Simulation summary

1. Ba3Sc2WO9 (barium scandium tungsten oxide) (P-3m1), neutral O vacancy defect (next to 2 Sc), 30-atom simulation cell: GGA-PBEsol (remark: doubtful: the moment doesn't fit the electron count, so bands are partly filled on this k-mesh) calculated widest gap near the Fermi level 1.611 eV, calculated gap between filled and empty levels 0.000 eV
2. Zn4S3Te (P-4m2), neutral Te vacancy, 32-atom cell: HISS+SOC calculated widest gap near the Fermi level 2.089 eV, calculated gap between filled and empty levels 2.089 eV
3. Cs2CoS2F (P-3m1): HISS calculated widest gap near the Fermi level 2.635 eV, calculated gap between filled and empty levels 2.635 eV
4. NaAlP2S6 (Fdd2), neutral S vacancy (site 1 of 3), 40-atom cell: HSE calculated widest gap near the Fermi level 3.609 eV, calculated gap between filled and empty levels 3.609 eV
5. MgHg3Se2Te2 (Cmm2), S substituting for Se, 1 in 8: N12-SX calculated widest gap near the Fermi level 0.724 eV, calculated gap between filled and empty levels 0.724 eV
6. Ga6Al2P5Sb3 (R3m), neutral Ga antisite on the Al site (site 2 of 2), 48-atom simulation cell: PBEsol0 calculated widest gap near the Fermi level 0.876 eV, calculated gap between filled and empty levels 0.876 eV
7. CdI2-type hafnium(IV) sulfide, Re substituting for Hf, 1 of 9 replaced: r2SCAN+rVV10 calculated widest gap near the Fermi level 0.863 eV, calculated gap between filled and empty levels 0.863 eV; vs experimental value: undoped HfS2 (P-3m1): band gap 1.96 eV
8. Y2GeO5 (C2/c): DD-RSH-CAM calculated widest gap near the Fermi level 7.620 eV, calculated gap between filled and empty levels 7.620 eV
9. La2W2O9 (lanthanum tungsten oxide) (P-1), S substituting for O (site 7 of 9), 1 of 18 replaced: HSE calculated widest gap near the Fermi level 4.127 eV, calculated gap between filled and empty levels 4.127 eV
10. Al2B5N7 (R3m): TASK calculated widest gap near the Fermi level 4.147 eV, calculated gap between filled and empty levels 4.147 eV
11. hexagonal magnesium boronitride, In substituting for B, 1 of 8 replaced: DFT-LDA calculated widest gap near the Fermi level 1.228 eV, calculated gap between filled and empty levels 1.228 eV
12. Li2In2SiS6 (Cc), neutral In-on-Li antisite (site 2 of 2), 44-atom cell: HSE calculated widest gap near the Fermi level 1.643 eV, calculated gap between filled and empty levels 1.643 eV; vs experimental value: undoped Li2In2SiS6 (Cc): band gap 3.61 eV